Computed values

At the r2SCAN ΔSCF on r2SCAN+rVV10 geometries level, a Si atom (in Cl3Si; bonded to 3 Cl, and to Hf of the surface) of the adsorbed product of the step SiCl3* → SiCl2* + Cl* (earlier: Si2Cl6 dissociates at its bond to SiCl3; SiCl3 = trichlorosilyl) on bare, unpassivated (-111) surface of the monoclinic polymorph of HfO2 (at a coverage of 0.76/nm²) (remark: its lab check passed, but had no case like this; the product may have lower forms) shows a Si 2p3/2 BE (vs. E_vac of the adsorbate-free surface, one-point calibration to experiment) of 106.80 eV.
At the B3LYP-D4/C-PCM with no outer waters level, Ce(C2H3O2)(OH)(H2O)6²⁺ (aq) (tricapped trigonal prismatic, singlet, ligand bound by 2 carboxyl O; ligand, in any protonation state: acetate) shows a d_min(Ce–O_carboxyl) of 2.433 angstrom, a d_max(Ce–O_carboxyl) of 2.463 angstrom, a Ce–O_OH distance of 2.071 angstrom, a shortest cerium–water bond length of 2.520 angstrom and a longest Ce–water bond distance of 2.577 angstrom.
At the rev-vdW-DF2//r2SCAN+rVV10 level, the reaction O-Ga(NMe2)2* + H2O → O-Ga(NMe2)(OH)* + HNMe2 (co-reactant's ligand exchange; following O-H* + Ga(NMe2)3 → O-Ga(NMe2)2* + HNMe2; the grafted Ga is bonded to one O and one OH of the surface) on OH-terminated α-cristobalite SiO2(101) with 4.9 OH nm⁻² as single silanols (simulation box cross-sectional area: 1.63 nm2) (remark: r2SCAN+rVV10 missed its lab check on barriers; a barrierless path may exist) shows an E(TS) − E(adsorbed reactants) of 0.27 eV, an E_TS relative to the separated reactants of -0.62 eV, an E_a,rev (from adsorbed products) of 0.66 eV and an overall E_a (max. rise from any state to a later state, incl. desorption) of 1.16 eV.
At the r2SCAN level, Ge(W) in W2C in P-31m, #162 (chemical potentials bounded by the elemental phases or spontaneous vacancy formation, competing compounds not considered) (remark: not checked against measurements) shows a dissolution energy of Ge from bulk Ge (W-rich) of 3.05 eV and a dissolution energy of Ge from bulk Ge (C-rich) of 3.01 eV.
According to HSE06 on r2SCAN geometries, interstitial Pd in a-SiCN:H with 39 at.% H (charge q = +2, E_F − E_VBM = E_g/2, mean of the per-cell minimum-energy sites) (remark: not checked against measurements; the glass is a bond-switching model; the glass settled further in some cells) has a formation energy with μ_Pd set to the energy of an isolated Pd atom of 0.56 eV.
At the BEEF-vdW on rev-vdW-DF2 geometries level, an ordered monolayer of the carboxylic acid C8H8O2 (R-COOH → RCOO* + H*, R = benzyl, H* on a surface anion) on clean (0001) facet of α-phase Al2O3 (coverage 3.41 molecules nm⁻², 2 per surface cell) (remark: this kind of calculation missed its lab check; such changes were mostly too negative) shows a surface-dipole contribution to the work function change on coating (vacuum-level step, no band bending) of -1.13 eV.
According to PBEsol on r2SCAN+rVV10 geometries, a shorted FeCAP made of (001)-oriented Pca21 ZrO2 and (111)-oriented, titanium-terminated TiN electrodes (8 cation planes thick, rock-salt TiN strained to fit the film, abrupt single-domain model, polarization counted from cubic fluorite, with 1/2 O added and 1/2 H added for each outermost cation at its top interface, polarized away from the top interface) (remark: not checked against measurements; includes any change in the interface's reconstruction) has a ΔE (stoichiometric to hydroxylated interface, O2 and H2 references, 0 K, uncorrected) of -5.54 eV per OH added.
According to r2SCAN+rVV10, the reaction GaCl3(g) → GaCl2* + Cl* (dissociative adsorption; GaCl2 goes to the N atom and Cl to the Al atom) at two top atoms that face each other across a trough (bare Al and bare N) on clean AlN(10-10) (1.23 nm² cell) has a change in zero-point energy on adsorption, before reaction of 0.02 eV.